Calculated properties

compound, case, method, remark, result
reaction Ir(Me-amd)(CO)2* → Ir(CO)2* + Me-amd* on Si-terminated IrSi(011) (axes b < a < c), "Me-amd: N,N'-dimethylacetamidinate", harmonic transition-state theory on rev-vdW-DF2, this method missed its lab check on barriers, "log10(k_f/s⁻¹) at 200 °C 10.3; log10(k_f/s⁻¹) at 300 °C 10.7; log10(k_f/s⁻¹) at 400 °C 11.0; log10 of the reverse rate coefficient in s⁻¹ per surface site at 300 °C, for unit coverages of the reacting species 2.0; log10 of the reaction probability per incident gas molecule at 300 °C 0.0"
elementary step SiHF3* + * → SiF3* + H* on tetragonal MoSi2(112) with Si termination, -, harmonic transition-state theory on r2SCAN+rVV10//rev-vdW-DF2, the same calculation in rev-vdW-DF2 missed its lab check on barriers, "log10(k_f/s⁻¹) at 200 °C 4.6; log10(k_f/s⁻¹) at 300 °C 5.8; log10(k_f/s⁻¹) at 400 °C 6.6; log10 of the reverse rate coefficient in s⁻¹ per surface site at 300 °C, for unit coverages of the reacting species -3.4; log10 of the reaction probability per incident gas molecule at 300 °C -7.3"
the reaction Al(CH3CH(CH2)CH3)3* + TiF4* → Al(CH3CH(CH2)CH3)3F* + TiF3* on Al-terminated γ-TiAl(110), -, harmonic transition-state theory on optB88-vdW//rev-vdW-DF2, "the same calculation in rev-vdW-DF2 missed its lab check on barriers; a lower path, on which other bonds change too, may exist; a much lower path may exist; further bonds break past the saddle", "log10(k_f/s⁻¹) at 200 °C, per site at unit coverages -7.5; log10(k_f/s⁻¹) at 300 °C, per site at unit coverages -3.6; log10(k_f/s⁻¹) at 400 °C, per site at unit coverages -0.9; log10 of the reverse rate coefficient in s⁻¹ per surface site at 300 °C, for unit coverages of the reacting species -4.6"
the reaction SiH3SiH* → SiH3* + SiH* on Si-terminated MnP-type RhSi(011) (axes b < a < c), -, harmonic transition-state theory on optB88-vdW//rev-vdW-DF2, the same calculation in rev-vdW-DF2 missed its lab check on barriers, "log10(k_f/s⁻¹) at 200 °C 7.0; log10(k_f/s⁻¹) at 300 °C 8.1; log10(k_f/s⁻¹) at 400 °C 8.8; log10 of the reverse rate coefficient in s⁻¹ per surface site at 300 °C, for unit coverages of the reacting species 4.5"